Computed values

* gaseous Zr(NH2)3(NMe2), name: triamido(dimethylamido)zirconium: binary-encounter-Bethe (BEB) theory on Hartree-Fock orbitals with an ωB97M-V threshold (remark: not checked against measurements; Hartree-Fock's electronic state may differ from DFT's) total electron impact ionisation cross-section at 70 eV 20.0 Å², total electron impact ionisation cross-section at 100 eV 19.6 Å², total electron impact ionisation cross-section at 200 eV 15.7 Å², total electron impact ionisation cross-section at 500 eV 9.32 Å², total electron impact ionisation cross-section at 1000 eV 5.67 Å²